Computed values

HSE06 hybrid DFT gives Gd2ZrO5 (1 1 0) (Cmcm) (terminated by 2 O over O, from the bulk band edges) an electron affinity of 1.13 eV.
HSE06 hybrid DFT predicts that MgAlF5 (1 0 1) (Immm) (terminated by half a layer of AlF2 over F, from the bulk band edges) has an ionization energy of 10.84 eV.
r2SCAN meta-GGA gives Be interstitial migration in ordered crystalline InGaZnO4 (q = +2) a migration barrier (along [0 1 0]) of 1.14 eV, a upper bound on the migration barrier (within the (0 0 1) plane) of 1.38 eV and a upper bound on the migration barrier (in all three dimensions) of 3.56 eV.
HSE06 hybrid DFT gives the Si_{Al} defect in ordered In0.5Al0.5N (I-42d) a transition level above valence band (+1/0) of 2.51 eV and a transition level below conduction band (+1/0) of 0.03 eV.
r2SCAN meta-GGA predicts that the random-alloy phase of Ca0.5Sr3.5IrO6 (R-3c) has a volume of 14.6 Å³ per atom.
HSE06 hybrid DFT predicts that Al on Mg's site in Mg3HgSe4 (P-43m) has a transition level above valence band (+1/0) of 2.30 eV and a transition level below conduction band (+1/0) of 0.03 eV.
HSE06 hybrid DFT predicts that a (11-20)-oriented surface of calciotantite (CaTa4O11) (terminated by 2 O over half a layer of O, 2 Ta, 2 O, Ta and 2 O, from the bulk band edges) has an electron affinity of 3.77 eV.
r²SCAN with HSE06 band edges predicts that Ga on Ge's site in GeSi7 (P-43m) has a transition level above valence band (0/-1) of 0.05 eV and a transition level below conduction band (0/-1) of 0.92 eV.